Relaxed structures from a DFT study of P on B's site at the P core of the 30° Shockley partial in BP (F-43m)

They can include metastable forms and reference structures, such as a clean host or a free molecule. Learned potentials proposed many of the starting structures, and made any amorphous part.

The defect in the dipole's cell (B287P289, charge +1, net moment 1 μB), relaxed in r2SCAN:
576
Lattice="17.1489 -15.7539 0.7958 16.2748 15.7539 -0.6512 0 0 12.8304" pbc="T T T"
B 10.002 5.548 -0.208
P 10.005 7.538 -0.243
B 11.878 8.187 -0.151
B 22.996 8.189 -0.197
P 13.776 4.908 -0.093
P 19.34 4.91 -0.08
B 15.63 5.561 -0.075
B 21.176 5.572 -0.124
P 15.61 7.525 -0.091
P 21.157 7.525 -0.135
B 17.463 8.175 -0.089
P 17.466 10.138 -0.07
P 11.893 10.165 -0.134
B 13.769 10.806 -0.076
B 19.316 10.787 -0.09
P 17.552 2.288 -0.007
B 13.829 2.944 -0.034
B 19.384 2.949 -0.035
P 19.334 12.747 -0.042
P 13.813 12.773 -0.015
B 15.686 13.429 0.007
P 10.341 -0.381 0.149
P 15.798 -0.334 0.093
B 12.132 0.31 0.088
B 17.626 0.324 0.072
B 10.368 -2.353 0.248
B 21.47 -2.28 0.214
P 23.416 -5.544 0.359
B 8.577 -5.026 0.379
B 25.288 -4.864 0.45
P 8.578 -3.115 0.376
P 25.292 -2.86 0.408
P 6.719 -5.63 0.467
B 4.897 -2.358 0.562
B 27.209 -2.254 0.728
P 4.931 -0.369 0.676
B 3.154 0.329 0.765
P 32.959 -0.338 0.917
P 3.286 2.312 0.905
B 5.141 2.971 0.93
B 31.145 0.335 0.964
P 27.365 -0.284 1.087
P 5.266 4.934 1.075
B 27.598 3.023 1.225
B 7.159 5.561 1.232
P 27.617 4.965 1.255
B 9.067 8.211 1.325
P 9.2 2.194 1.359
P 25.768 2.395 1.41
P 10.968 4.903 1.431
B 23.936 5.608 1.373
P 23.924 7.548 1.379
B 11.029 2.934 1.52
B 22.145 2.967 1.506
P 16.567 4.906 1.537
P 22.108 4.926 1.467
B 12.833 5.561 1.493
B 18.41 5.561 1.524
P 12.817 7.533 1.47
P 18.389 7.521 1.511
B 14.681 8.181 1.509
B 20.234 8.173 1.481
P 14.689 10.149 1.529
P 20.231 10.127 1.496
B 16.551 10.8 1.544
P 7.657 -0.535 1.592
B 20.409 0.333 1.645
P 14.777 2.286 1.592
P 20.322 2.297 1.568
B 16.617 2.944 1.585
P 16.588 12.765 1.599
B 18.445 13.422 1.589
P 14.957 -13.434 1.746
B 16.809 -12.77 1.732
P 13.035 -0.346 1.722
P 18.58 -0.329 1.677
P 24.076 -0.275 1.669
B 9.386 0.263 1.731
B 14.864 0.323 1.689
P 16.857 -10.806 1.797
B 18.716 -10.151 1.81
B 13.183 -10.14 1.85
P 18.738 -8.184 1.841
B 15.033 -7.53 1.84
P 15.021 -5.571 1.833
B 16.865 -4.913 1.822
P 16.826 -2.951 1.779
B 13.116 -2.308 1.794
B 18.668 -2.293 1.775
P 13.189 -8.186 1.87
B 20.6 -7.53 1.88
P 20.598 -5.56 1.869
B 11.321 -4.941 1.888
B 22.459 -4.899 1.929
P 11.293 -2.983 1.854
P 22.43 -2.926 1.865
B 24.283 -2.233 1.923
P 24.342 -8.196 2.025
B 9.498 -7.564 1.967
P 9.491 -5.622 1.975
B 7.644 -2.433 1.967
B 25.763 0.536 1.986
P 26.231 -5.548 2.098
B 5.799 -4.983 2.093
P 5.806 -3.039 2.122
B 5.977 0.274 2.244
B 28.116 -4.922 2.254
P 28.153 -2.948 2.32
B 30.055 -2.314 2.392
P 2.257 -0.344 2.362
B 0.441 0.331 2.41
P 5.949 2.233 2.496
P 30.241 -0.334 2.555
B 28.463 0.337 2.633
P 28.509 2.332 2.773
P 8.123 5.008 2.904
B 26.698 5.616 2.88
B 24.84 3.115 2.977
P 24.84 5.015 2.972
B 10.031 5.553 3.008
P 10.01 7.55 2.969
B 23.003 8.181 3.01
P 23.058 2.334 3.115
P 8.053 2.795 3.062
P 13.78 4.907 3.116
P 19.344 4.909 3.127
B 15.632 5.562 3.132
B 21.182 5.57 3.082
P 15.613 7.526 3.117
P 21.161 7.525 3.072
B 11.885 8.192 3.06
B 17.466 8.178 3.118
P 17.471 10.141 3.137
P 11.892 10.17 3.077
B 13.768 10.808 3.135
B 19.324 10.793 3.117
B 23.092 0.354 3.22
P 11.996 2.271 3.171
P 17.559 2.289 3.199
B 13.837 2.942 3.175
B 19.391 2.948 3.171
P 13.808 12.776 3.198
P 19.355 12.756 3.165
B 15.68 13.43 3.22
P 17.705 -13.437 3.326
B 19.571 -12.774 3.341
P 15.815 -0.333 3.297
P 21.306 -0.316 3.284
B 12.083 0.31 3.318
B 17.645 0.325 3.274
B 14.068 -12.761 3.379
P 14.097 -10.801 3.433
P 19.632 -10.808 3.415
B 15.944 -10.147 3.413
P 15.957 -8.184 3.439
B 17.809 -7.53 3.442
P 17.8 -5.566 3.434
B 14.091 -4.92 3.438
P 14.055 -2.96 3.399
P 19.613 -2.947 3.404
B 15.888 -2.297 3.372
B 21.458 -2.279 3.425
P 10.25 -0.38 3.393
B 21.505 -10.158 3.473
P 10.427 -8.201 3.546
P 21.534 -8.183 3.501
B 12.266 -7.537 3.486
P 12.255 -5.585 3.48
B 19.652 -4.912 3.454
B 10.357 -2.335 3.461
B 23.407 -7.533 3.599
P 23.417 -5.544 3.568
B 8.555 -4.961 3.591
P 8.541 -2.999 3.591
P 25.305 -2.872 3.609
P 6.719 -5.624 3.675
B 25.293 -4.87 3.656
B 4.937 -2.355 3.773
B 27.234 -2.266 3.918
P 5.066 -0.379 3.878
B 25.799 0.531 3.874
B 3.237 0.32 3.956
P 32.937 -0.337 4.149
P 3.338 2.304 4.141
P 27.476 -0.297 4.186
B 31.119 0.334 4.199
B 5.222 2.948 4.195
P 5.29 4.924 4.285
B 27.612 3.029 4.404
P 25.792 2.389 4.476
P 27.622 4.968 4.454
B 7.171 5.567 4.483
B 9.069 8.215 4.54
B 23.934 5.61 4.607
P 23.924 7.549 4.603
B 22.14 2.969 4.724
P 10.985 4.9 4.66
P 16.569 4.907 4.745
P 22.106 4.927 4.683
B 12.843 5.564 4.702
B 18.412 5.562 4.731
P 12.823 7.534 4.68
P 18.39 7.521 4.718
B 14.685 8.183 4.716
B 20.234 8.173 4.688
P 14.693 10.149 4.736
P 20.231 10.127 4.705
P 24.182 -0.269 4.765
P 14.786 2.286 4.803
P 20.318 2.297 4.785
B 11.114 2.931 4.775
B 16.622 2.945 4.792
B 16.555 10.8 4.75
P 16.593 12.765 4.803
B 18.452 13.423 4.792
P 13.057 -0.346 4.915
P 18.57 -0.33 4.902
B 14.878 0.322 4.885
B 20.392 0.332 4.876
P 9.346 2.175 4.876
P 14.953 -13.434 4.963
B 16.809 -12.77 4.951
P 16.857 -10.806 5.008
B 18.717 -10.15 5.024
B 15.033 -7.529 5.049
P 15.02 -5.57 5.042
B 16.864 -4.913 5.031
P 16.824 -2.951 4.989
B 13.122 -2.309 4.997
B 18.665 -2.293 4.986
B 9.331 0.238 5.039
B 13.186 -10.137 5.055
P 13.19 -8.185 5.077
P 18.739 -8.183 5.05
B 20.602 -7.529 5.092
P 20.601 -5.557 5.077
B 11.324 -4.943 5.09
B 22.465 -4.894 5.136
P 11.299 -2.986 5.055
P 22.441 -2.918 5.068
B 24.306 -2.225 5.114
P 24.346 -8.192 5.243
B 9.498 -7.564 5.164
P 9.493 -5.624 5.163
P 26.23 -5.544 5.31
B 5.797 -4.985 5.305
B 7.632 -2.428 5.264
P 5.803 -3.044 5.35
B 28.111 -4.916 5.467
P 28.144 -2.938 5.537
B 5.927 0.313 5.53
B 30.039 -2.308 5.608
P 2.289 -0.344 5.55
B 0.472 0.332 5.601
P 7.628 -0.536 5.673
P 30.155 -0.324 5.79
P 6.206 2.269 5.797
B 28.312 0.36 5.871
P 28.464 2.338 5.986
P 8.143 4.877 6.121
B 26.703 5.607 6.086
B 8.155 2.877 6.191
B 24.901 2.962 6.176
P 24.872 4.934 6.174
B 10.016 5.554 6.215
P 10.01 7.542 6.176
B 22.996 8.189 6.218
P 23.083 2.314 6.316
P 13.789 4.91 6.329
P 19.34 4.91 6.336
B 15.637 5.565 6.342
B 21.176 5.572 6.291
P 15.615 7.528 6.326
P 21.158 7.525 6.28
B 11.883 8.191 6.265
B 17.467 8.178 6.327
P 17.469 10.141 6.346
P 11.895 10.167 6.282
B 13.77 10.808 6.339
B 19.32 10.791 6.326
B 23.227 0.359 6.401
P 12.043 2.276 6.401
P 17.554 2.289 6.411
B 13.867 2.946 6.401
B 19.385 2.95 6.381
P 13.814 12.774 6.4
P 19.343 12.754 6.374
B 15.687 13.43 6.422
P 17.722 -13.438 6.533
P 15.8 -0.335 6.51
P 21.378 -0.317 6.472
B 12.151 0.308 6.512
B 17.628 0.325 6.487
B 14.046 -12.768 6.59
B 19.589 -12.775 6.555
P 14.089 -10.804 6.642
P 19.643 -10.809 6.622
B 15.941 -10.149 6.622
P 15.956 -8.185 6.647
P 17.801 -5.565 6.642
B 14.087 -4.92 6.646
P 14.051 -2.96 6.609
P 19.619 -2.944 6.609
B 15.884 -2.298 6.582
B 21.47 -2.28 6.629
P 10.366 -0.396 6.599
B 21.518 -10.166 6.683
P 21.539 -8.187 6.709
B 12.263 -7.539 6.694
B 17.809 -7.53 6.651
P 12.25 -5.585 6.689
B 19.655 -4.91 6.662
B 10.381 -2.361 6.674
P 10.421 -8.199 6.754
B 23.409 -7.532 6.813
P 23.416 -5.543 6.778
B 8.581 -5.028 6.794
P 8.586 -3.118 6.793
P 25.292 -2.859 6.823
P 6.721 -5.63 6.882
B 25.288 -4.863 6.867
B 4.908 -2.346 6.981
B 27.209 -2.253 7.144
P 4.961 -0.35 7.104
B 3.176 0.333 7.187
P 32.961 -0.337 7.333
P 3.363 2.31 7.349
B 31.146 0.335 7.379
B 5.273 2.955 7.409
P 27.364 -0.283 7.502
P 5.304 4.923 7.5
B 27.596 3.024 7.64
P 27.616 4.965 7.67
B 7.187 5.553 7.669
B 9.07 8.213 7.743
P 25.766 2.395 7.825
B 23.936 5.608 7.788
P 23.925 7.547 7.795
P 9.166 2.236 7.88
B 11.026 2.93 7.932
B 22.145 2.967 7.922
P 10.974 4.902 7.854
P 22.108 4.926 7.882
B 12.835 5.563 7.908
B 18.412 5.562 7.941
P 12.819 7.534 7.886
P 18.39 7.521 7.927
B 14.682 8.183 7.924
B 20.235 8.174 7.896
P 20.233 10.128 7.911
P 14.69 10.15 7.944
P 7.676 -0.545 8.017
P 14.792 2.286 8.022
P 20.322 2.297 7.985
B 16.626 2.944 8.009
P 16.57 4.907 7.956
B 16.552 10.801 7.959
P 16.589 12.766 8.014
B 18.447 13.424 8.003
P 13.043 -0.348 8.146
P 18.58 -0.329 8.093
P 24.075 -0.275 8.084
B 9.391 0.282 8.146
B 14.87 0.322 8.11
B 20.409 0.333 8.061
P 14.959 -13.434 8.162
B 16.814 -12.77 8.152
P 16.86 -10.806 8.213
B 18.721 -10.151 8.229
P 15.021 -5.57 8.248
B 16.865 -4.913 8.237
P 16.826 -2.951 8.195
B 13.12 -2.311 8.213
B 18.668 -2.293 8.191
B 13.182 -10.139 8.264
P 13.188 -8.186 8.285
P 18.74 -8.184 8.257
B 15.032 -7.529 8.255
B 20.602 -7.533 8.298
P 20.599 -5.561 8.285
B 11.323 -4.945 8.307
B 22.46 -4.899 8.346
P 11.299 -2.991 8.276
P 22.43 -2.926 8.28
B 24.283 -2.232 8.339
P 24.353 -8.208 8.445
B 9.498 -7.565 8.383
P 9.492 -5.624 8.391
B 7.651 -2.44 8.382
B 25.762 0.536 8.401
P 26.233 -5.548 8.514
B 5.8 -4.982 8.508
P 5.811 -3.038 8.538
B 28.116 -4.921 8.669
P 28.153 -2.948 8.735
B 6.026 0.296 8.681
B 30.054 -2.314 8.807
P 2.263 -0.342 8.775
B 0.446 0.331 8.823
P 30.24 -0.334 8.969
B 28.462 0.337 9.047
P 6.212 2.26 9.017
P 28.507 2.332 9.187
P 8.134 4.871 9.321
B 26.698 5.616 9.296
B 8.128 2.869 9.367
B 24.84 3.115 9.393
P 24.84 5.015 9.387
B 10.007 5.55 9.416
P 10.006 7.54 9.381
B 23.003 8.18 9.426
P 23.058 2.334 9.53
P 13.776 4.907 9.532
P 19.345 4.909 9.543
B 15.63 5.561 9.549
B 21.182 5.57 9.498
P 15.611 7.526 9.532
P 21.161 7.524 9.488
B 11.878 8.19 9.474
B 17.465 8.178 9.534
P 11.891 10.168 9.491
B 13.766 10.808 9.55
B 19.323 10.792 9.532
B 23.092 0.355 9.635
P 11.974 2.274 9.58
P 17.563 2.289 9.619
B 13.825 2.941 9.594
B 19.394 2.948 9.589
P 17.47 10.141 9.552
P 13.807 12.775 9.612
P 19.355 12.756 9.578
B 15.679 13.429 9.634
P 17.718 -13.438 9.739
P 15.817 -0.334 9.715
P 21.306 -0.316 9.7
B 12.075 0.311 9.733
B 17.647 0.325 9.692
B 14.064 -12.761 9.791
B 19.594 -12.774 9.756
P 14.096 -10.801 9.847
P 19.644 -10.809 9.83
B 15.943 -10.145 9.827
P 17.8 -5.566 9.849
P 14.056 -2.962 9.816
P 19.613 -2.947 9.818
B 15.889 -2.297 9.789
B 21.459 -2.279 9.84
P 10.241 -0.38 9.803
B 21.519 -10.164 9.888
P 15.957 -8.184 9.853
P 21.541 -8.188 9.916
B 12.266 -7.539 9.902
B 17.808 -7.529 9.856
P 12.256 -5.587 9.897
B 14.092 -4.921 9.854
B 19.652 -4.911 9.869
B 10.355 -2.335 9.877
P 10.427 -8.201 9.962
B 23.413 -7.537 10.013
P 23.419 -5.548 9.983
B 8.555 -4.964 10.008
P 8.542 -3.003 10.007
P 25.305 -2.872 10.024
P 6.718 -5.626 10.09
B 25.294 -4.87 10.071
B 4.936 -2.353 10.186
B 27.234 -2.266 10.333
P 5.07 -0.374 10.285
B 25.799 0.531 10.288
B 3.239 0.321 10.367
P 3.358 2.303 10.549
P 27.476 -0.297 10.601
P 32.936 -0.338 10.56
B 31.117 0.334 10.611
B 5.255 2.947 10.61
P 5.299 4.921 10.703
B 27.612 3.029 10.819
P 25.792 2.39 10.891
P 27.622 4.968 10.869
B 7.181 5.552 10.871
B 23.935 5.61 11.022
P 23.924 7.549 11.019
B 9.067 8.213 10.95
P 9.116 2.227 11.068
B 10.992 2.921 11.133
B 22.142 2.969 11.141
P 10.96 4.896 11.057
P 22.106 4.927 11.099
B 12.826 5.558 11.114
B 18.41 5.561 11.146
P 12.815 7.529 11.092
P 18.388 7.519 11.133
B 14.679 8.179 11.131
B 20.232 8.171 11.103
P 20.228 10.124 11.12
P 24.182 -0.269 11.18
P 14.776 2.286 11.214
P 20.32 2.297 11.201
B 16.616 2.944 11.209
P 16.566 4.906 11.16
P 14.69 10.146 11.15
B 16.552 10.798 11.165
P 16.59 12.763 11.217
B 18.448 13.42 11.204
P 13.05 -0.345 11.327
P 18.571 -0.33 11.318
B 14.873 0.323 11.3
B 20.393 0.332 11.292
P 14.949 -13.434 11.371
B 16.801 -12.769 11.355
P 16.855 -10.805 11.419
B 18.716 -10.147 11.432
B 16.864 -4.913 11.446
P 16.825 -2.952 11.405
B 13.119 -2.308 11.412
B 18.666 -2.293 11.402
B 9.275 0.276 11.409
B 13.185 -10.138 11.469
P 13.19 -8.185 11.493
P 18.738 -8.181 11.462
B 15.033 -7.529 11.464
B 20.601 -7.527 11.502
P 15.021 -5.571 11.458
P 20.601 -5.557 11.49
B 11.323 -4.943 11.506
B 22.465 -4.894 11.549
P 11.296 -2.985 11.468
P 22.442 -2.918 11.483
B 24.307 -2.225 11.529
P 24.35 -8.208 11.65
B 9.498 -7.565 11.58
P 9.493 -5.624 11.579
P 26.229 -5.547 11.724
B 5.794 -4.989 11.719
B 7.621 -2.431 11.677
P 5.795 -3.049 11.762
B 28.11 -4.917 11.881
P 28.143 -2.939 11.952
B 30.039 -2.309 12.022
P 2.28 -0.347 11.957
B 0.465 0.331 12.01
B 5.901 0.308 11.95
P 7.607 -0.538 12.075
P 30.155 -0.324 12.204
P 6.153 2.268 12.232
B 28.311 0.36 12.286
P 28.464 2.337 12.4
P 8.123 4.876 12.526
B 26.703 5.607 12.502
B 8.089 2.882 12.557
B 24.902 2.962 12.592
P 24.873 4.934 12.59
P 23.084 2.314 12.731
B 23.228 0.359 12.816
P 11.982 2.273 12.774
P 17.704 -13.437 12.933
B 19.558 -12.773 12.94
P 21.379 -0.318 12.887
B 14.045 -12.768 13.003
P 19.633 -10.807 13.03
B 15.94 -10.149 13.035
P 14.049 -2.959 13.023
P 19.619 -2.944 13.024
B 15.883 -2.297 12.996
P 14.089 -10.805 13.056
B 21.507 -10.156 13.085
P 15.956 -8.186 13.061
P 21.534 -8.183 13.118
B 12.263 -7.539 13.109
B 17.809 -7.53 13.064
P 12.249 -5.584 13.104
P 17.801 -5.565 13.056
B 14.087 -4.92 13.062
B 19.655 -4.909 13.076
P 10.422 -8.199 13.169
B 23.407 -7.533 13.214
